{"compound": "Fe₂CuGe (iron copper germanide)", "space_group": "P3̄m1, No. 164", "method": "DFT (r2SCAN)", "energy of formation [eV/atom]": -0.03}
{"compound": "CrNbRuSe₆ (chromium niobium ruthenium selenide)", "space_group": "P1, No. 1", "method": "r²SCAN+rVV10", "energy of formation [eV/atom]": -0.71}
{"compound": "Ti₄Te₅ (titanium telluride)", "space_group": "P2₁/m, No. 11", "method": "r²SCAN+rVV10", "energy of formation [eV/atom]": -0.85}
{"compound": "Na₂Si (sodium silicide)", "space_group": "Fd3̄m, No. 227", "method": "DFT (r2SCAN)", "energy of formation [eV/atom]": 0.04}
{"compound": "Au₂O (gold(I) oxide)", "space_group": "Pn3̄m, No. 224", "system": "NM calculation", "method": "r²SCAN+rVV10", "energy of formation [eV/atom]": 0.08}
{"compound": "MgRu₂Se₅ (magnesium ruthenium selenide)", "space_group": "Pca2₁, No. 29", "method": "r²SCAN+rVV10", "energy of formation [eV/atom]": -0.68}
{"compound": "Ti₂MoCr intermetallic", "space_group": "P4/nmm, No. 129", "method": "DFT (r2SCAN)", "energy of formation [eV/atom]": 0.02}
{"compound": "Ga₃Al₅O₁₂ (gallium aluminum oxide)", "space_group": "P1̄, No. 2", "system": "NM calculation", "method": "r²SCANh", "energy of formation [eV/atom]": -2.86}